Relaxed structures from a DFT study of an adatom of Sn on free-standing monolayer 1T-PtSe2

They can include metastable forms and reference structures, such as a clean host or a free molecule. Learned potentials proposed many of the starting structures, and made any amorphous part.

A slab (Pt25Se50Sn, charge +2), relaxed in rev-vdW-DF2:
76
Lattice="18.5935 0 0 -9.2967 16.1024 0 0 0 19" pbc="T T F"
Se 9.297 1.054 7.225
Se 7.424 4.286 7.196
Se 11.169 4.286 7.196
Se 5.562 7.524 7.225
Se 9.297 7.53 7.196
Se 13.032 7.524 7.225
Se 5.541 1.048 7.283
Se 13.052 1.048 7.282
Se 0 4.274 7.338
Se 3.679 4.275 7.283
Se 14.916 4.275 7.283
Se -1.843 7.513 7.279
Se 1.843 7.513 7.28
Se -3.711 10.75 7.28
Se 0 10.735 7.287
Se 3.712 10.75 7.279
Se 7.434 10.779 7.283
Se 11.16 10.78 7.284
Se -1.869 13.942 7.28
Se 1.869 13.942 7.279
Se -5.595 13.965 7.338
Se 5.596 13.965 7.338
Se 1.838 1.061 7.361
Se 16.756 1.061 7.361
Se 9.297 13.98 7.362
Pt 9.297 3.222 8.524
Pt 7.439 6.44 8.525
Pt 11.155 6.44 8.524
Pt 7.442 0.003 8.578
Pt 11.152 0.003 8.578
Pt 5.589 3.227 8.565
Pt 13.005 3.227 8.564
Pt 0 6.444 8.63
Pt 3.724 6.443 8.579
Pt 14.87 6.443 8.578
Pt 9.297 9.649 8.565
Pt -1.859 9.661 8.606
Pt 1.86 9.661 8.606
Pt 5.579 9.656 8.578
Pt 13.015 9.656 8.579
Pt -3.716 12.88 8.631
Pt 0 12.882 8.606
Pt 3.717 12.88 8.63
Pt 0 0 8.712
Pt 3.742 0.023 8.67
Pt 14.853 0.023 8.669
Pt 1.891 3.228 8.669
Pt 16.704 3.229 8.669
Pt 7.446 12.851 8.669
Pt 11.148 12.851 8.67
Se 9.297 5.367 9.844
Se 7.456 2.169 9.879
Se 11.139 2.169 9.879
Se 5.607 5.371 9.879
Se 12.988 5.371 9.879
Se -3.736 8.577 9.906
Se 0 8.593 9.939
Se 3.737 8.578 9.906
Se 7.448 8.561 9.879
Se 11.146 8.561 9.879
Se -1.854 11.806 9.939
Se 1.855 11.806 9.939
Se 0 15.049 9.906
Se 3.775 2.179 9.974
Se 14.819 2.179 9.973
Se -1.884 5.392 9.956
Se 1.885 5.392 9.956
Se 9.297 11.744 9.974
Se -5.568 11.774 9.957
Se 5.569 11.774 9.956
Se -3.684 15.038 9.957
Se 3.685 15.038 9.956
Se 0 2.216 10.054
Se -7.377 14.994 10.055
Se 7.378 14.994 10.053
Sn 0.001 0 11.804

A slab (Pt25Se50Sn, charge +1, net moment 1 μB), relaxed in rev-vdW-DF2:
76
Lattice="18.5935 0 0 -9.2967 16.1024 0 0 0 19" pbc="T T F"
Se 5.571 7.502 7.344
Se 9.297 7.492 7.324
Se 13.022 7.502 7.344
Se 5.541 1.068 7.419
Se 9.297 1.064 7.365
Se 13.053 1.068 7.42
Se 3.662 4.252 7.449
Se 7.418 4.272 7.359
Se 11.176 4.272 7.359
Se 14.932 4.251 7.45
Se -1.841 7.509 7.419
Se 1.841 7.509 7.419
Se -3.714 10.742 7.379
Se 0 10.738 7.394
Se 3.714 10.742 7.379
Se 7.43 10.735 7.36
Se 11.164 10.736 7.36
Se 9.297 13.828 7.351
Se -5.596 13.977 7.423
Se -1.867 13.955 7.386
Se 1.867 13.955 7.387
Se 5.596 13.977 7.423
Se 0 4.289 7.544
Se 1.788 1.105 7.583
Se 16.805 1.105 7.583
Pt 7.438 0.003 8.707
Pt 11.156 0.003 8.707
Pt 5.577 3.22 8.733
Pt 9.297 3.216 8.681
Pt 13.016 3.22 8.733
Pt -3.723 6.448 8.717
Pt 3.723 6.448 8.717
Pt 7.437 6.429 8.668
Pt 11.157 6.429 8.668
Pt 5.578 9.648 8.682
Pt 9.297 9.633 8.658
Pt 13.016 9.648 8.682
Pt -1.861 9.671 8.721
Pt 1.861 9.671 8.721
Pt 7.447 12.833 8.726
Pt 11.146 12.833 8.726
Pt -3.722 12.884 8.72
Pt 0 12.888 8.712
Pt 3.722 12.884 8.72
Pt 3.726 0.021 8.786
Pt 14.867 0.021 8.786
Pt 0 6.467 8.796
Pt 9.297 16.011 8.829
Pt -1.864 3.257 8.896
Pt 1.864 3.257 8.895
Se 7.453 2.155 10.029
Se 11.14 2.155 10.03
Se 5.596 5.379 10.029
Se 9.297 5.365 9.998
Se 12.997 5.379 10.03
Se -3.736 8.595 10.027
Se 3.736 8.595 10.027
Se 7.446 8.567 9.991
Se 11.147 8.567 9.991
Se 9.297 11.738 10.039
Se -5.571 11.776 10.042
Se -1.862 11.819 10.038
Se 1.862 11.819 10.039
Se 5.572 11.776 10.043
Se 0 15.041 10.026
Se 3.766 2.154 10.14
Se 14.827 2.154 10.14
Se -1.898 5.45 10.133
Se 1.898 5.45 10.133
Se 0 8.633 10.072
Se -7.349 14.948 10.142
Se 7.35 14.948 10.141
Se -3.692 15.025 10.059
Se 3.692 15.025 10.06
Se 0 2.731 10.547
Sn 0 0.234 11.676

A slab (Pt25Se50Sn), relaxed in rev-vdW-DF2:
76
Lattice="18.5935 0 0 -9.2967 16.1024 0 0 0 19" pbc="T T F"
Se 5.585 7.486 7.446
Se 9.297 7.458 7.437
Se 13.009 7.486 7.446
Se 7.426 10.699 7.437
Se 11.168 10.698 7.436
Se 9.297 13.731 7.36
Se 9.297 1.067 7.509
Se 7.412 4.251 7.509
Se 11.181 4.251 7.509
Se -1.844 7.512 7.532
Se 1.844 7.512 7.532
Se -3.718 10.743 7.474
Se 0 10.749 7.491
Se 3.718 10.743 7.474
Se -5.597 13.989 7.538
Se -1.868 13.97 7.5
Se 1.868 13.97 7.5
Se 5.597 13.989 7.538
Se 5.527 1.074 7.574
Se 13.066 1.074 7.574
Se 3.66 4.237 7.598
Se 14.934 4.238 7.598
Se 0 4.311 7.705
Se 1.741 1.116 7.82
Se 16.853 1.116 7.82
Pt 9.297 9.615 8.743
Pt 7.433 0.001 8.844
Pt 11.161 0.001 8.844
Pt 9.297 3.208 8.833
Pt 7.436 6.418 8.793
Pt 11.158 6.418 8.793
Pt -3.725 6.456 8.834
Pt 3.725 6.456 8.835
Pt 5.577 9.637 8.776
Pt 13.016 9.637 8.775
Pt -1.863 9.683 8.819
Pt 1.863 9.683 8.82
Pt 7.438 12.806 8.806
Pt 11.156 12.806 8.805
Pt -3.724 12.884 8.823
Pt 0 12.894 8.818
Pt 3.724 12.884 8.823
Pt 3.708 0.009 8.941
Pt 14.885 0.01 8.941
Pt 5.567 3.214 8.894
Pt 13.026 3.214 8.893
Pt 0 6.497 8.926
Pt 9.297 15.911 8.996
Pt -1.856 3.298 9.081
Pt 1.855 3.298 9.082
Se 9.297 5.365 10.136
Se -3.732 8.608 10.134
Se 3.732 8.608 10.134
Se 7.444 8.569 10.091
Se 11.15 8.568 10.091
Se 9.297 11.724 10.099
Se -5.563 11.759 10.14
Se -1.862 11.822 10.14
Se 1.862 11.822 10.14
Se 5.563 11.759 10.14
Se 7.451 2.145 10.181
Se 11.143 2.145 10.181
Se 5.587 5.391 10.164
Se 13.007 5.391 10.164
Se 0 8.671 10.182
Se -3.693 15.007 10.184
Se 0 15.032 10.152
Se 3.693 15.007 10.184
Se 3.752 2.148 10.305
Se 14.841 2.148 10.305
Se -1.899 5.516 10.282
Se 1.899 5.516 10.283
Se -7.344 14.872 10.259
Se 7.345 14.873 10.259
Se 0 2.974 10.764
Sn 0 0.405 11.64

A slab (Pt25Se50Sn, charge -1, net moment 1 μB), relaxed in rev-vdW-DF2:
76
Lattice="18.5935 0 0 -9.2967 16.1024 0 0 0 19" pbc="T T F"
Se 9.296 13.78 7.332
Se 9.297 7.448 7.415
Se 5.591 7.478 7.424
Se 13.002 7.477 7.423
Se 7.427 10.646 7.372
Se 11.166 10.646 7.372
Se -3.722 10.747 7.445
Se 3.722 10.747 7.446
Se 9.297 1.066 7.512
Se 7.415 4.248 7.502
Se 11.178 4.247 7.502
Se -1.85 7.512 7.504
Se 1.85 7.512 7.504
Se 0 10.756 7.463
Se -5.595 14.011 7.521
Se -1.867 13.977 7.488
Se 1.867 13.977 7.489
Se 5.595 14.011 7.522
Se 5.524 1.073 7.578
Se 13.07 1.072 7.578
Se 3.679 4.233 7.578
Se 14.914 4.233 7.577
Se 0 4.315 7.682
Se 1.739 1.113 7.822
Se 16.854 1.113 7.822
Pt 5.579 9.636 8.744
Pt 9.297 9.61 8.712
Pt 13.015 9.635 8.743
Pt 7.438 12.814 8.749
Pt 11.155 12.814 8.748
Pt 7.431 -0.001 8.844
Pt 11.163 -0.001 8.844
Pt 9.297 3.204 8.834
Pt 7.437 6.415 8.78
Pt 11.157 6.415 8.78
Pt -3.725 6.453 8.813
Pt 3.725 6.453 8.813
Pt -1.865 9.685 8.789
Pt 1.865 9.685 8.79
Pt -3.729 12.887 8.799
Pt 0 12.894 8.802
Pt 3.729 12.887 8.8
Pt 3.699 0.009 8.95
Pt 5.568 3.212 8.893
Pt 13.026 3.212 8.892
Pt 0 6.503 8.897
Pt 14.895 0.009 8.951
Pt 9.297 15.909 9.019
Pt -1.854 3.307 9.059
Pt 1.853 3.307 9.06
Se 9.297 11.727 10.037
Se 9.297 5.366 10.127
Se -3.73 8.614 10.107
Se 3.73 8.614 10.108
Se 7.44 8.574 10.066
Se 11.153 8.574 10.066
Se -5.58 11.761 10.091
Se -1.866 11.818 10.115
Se 1.865 11.818 10.116
Se 5.58 11.761 10.092
Se 0 15.024 10.148
Se 7.446 2.141 10.184
Se 11.147 2.141 10.184
Se 5.58 5.397 10.154
Se 13.013 5.397 10.153
Se 0 8.677 10.152
Se -3.696 14.999 10.179
Se 3.696 14.999 10.18
Se 3.735 2.158 10.303
Se 14.858 2.159 10.303
Se -1.893 5.524 10.26
Se 1.892 5.524 10.26
Se -7.363 14.863 10.254
Se 7.364 14.864 10.256
Se -0.001 2.972 10.753
Sn 0 0.477 11.668

A slab (Pt25Se50Sn, charge -2), relaxed in rev-vdW-DF2:
76
Lattice="18.5935 0 0 -9.2967 16.1024 0 0 0 19" pbc="T T F"
Se 7.427 10.592 7.316
Se 11.167 10.596 7.318
Se 9.296 13.822 7.311
Se 9.296 7.446 7.391
Se 5.594 7.47 7.412
Se 12.999 7.47 7.412
Se -3.724 10.75 7.425
Se 0 10.759 7.446
Se 3.724 10.75 7.425
Se 9.297 1.067 7.517
Se 7.414 4.247 7.497
Se 11.179 4.247 7.498
Se -1.855 7.509 7.49
Se 1.854 7.509 7.49
Se -5.594 14.029 7.511
Se -1.866 13.983 7.481
Se 1.866 13.983 7.481
Se 5.594 14.03 7.512
Se 5.52 1.073 7.583
Se 13.076 1.073 7.585
Se 3.695 4.225 7.567
Se 14.898 4.225 7.568
Se 0 4.317 7.679
Se 1.738 1.115 7.822
Se 16.855 1.115 7.823
Pt 5.581 9.635 8.721
Pt 9.297 9.605 8.686
Pt 13.013 9.635 8.721
Pt 7.44 12.825 8.706
Pt 11.153 12.824 8.707
Pt 9.297 3.201 8.836
Pt -3.721 6.446 8.804
Pt 3.721 6.446 8.804
Pt 7.439 6.413 8.771
Pt 11.154 6.414 8.771
Pt -1.867 9.686 8.77
Pt 1.867 9.686 8.77
Pt -3.734 12.891 8.784
Pt 0 12.894 8.791
Pt 3.734 12.892 8.784
Pt -1.867 16.1 8.846
Pt 1.868 16.1 8.846
Pt 5.571 3.212 8.897
Pt 13.022 3.212 8.898
Pt 0 6.507 8.886
Pt 3.691 0.012 8.959
Pt 14.902 0.012 8.961
Pt 9.297 15.899 9.023
Pt -1.848 3.311 9.055
Pt 1.847 3.31 9.054
Se 7.44 8.578 10.047
Se 11.153 8.578 10.047
Se 9.296 11.73 9.987
Se 9.297 5.366 10.12
Se -3.731 8.619 10.09
Se 3.731 8.619 10.09
Se 0 8.683 10.134
Se -5.596 11.764 10.055
Se -1.869 11.817 10.099
Se 1.869 11.817 10.099
Se 5.596 11.765 10.054
Se 0 15.017 10.147
Se 7.441 2.135 10.193
Se 11.152 2.135 10.193
Se 5.574 5.4 10.151
Se 13.02 5.401 10.152
Se -3.7 14.995 10.179
Se 3.699 14.995 10.18
Se 3.725 2.163 10.307
Se 14.869 2.164 10.309
Se -1.887 5.523 10.255
Se 1.886 5.522 10.255
Se -7.373 14.869 10.263
Se 7.373 14.872 10.268
Se -0.001 2.943 10.773
Sn -0.009 0.492 11.689
